Task: estimate the rev-vdW-DF2 result for the (100) surface of Li2TlAsS4 in I-42m (16.5 Å film).
Answer: electron affinity χ 4.54 eV

Q: What does HSE give for the (010) face of CuInSTe in Cc (film 8.2 angstroms in thickness)?
A: The electron affinity χ is 3.81 eV.

Task: estimate the r²SCAN result for the (100) face of PbFCl-type TbOCl (film 5.8 angstroms in thickness) (remark: doubtful: the cell isn't fully relaxed).
Answer: electron affinity χ 3.64 eV

Q: What does HSE give for the (010) surface of LiLa2SbO6 in P21/c (5.7 Å film)?
A: The electron affinity χ is 2.35 eV.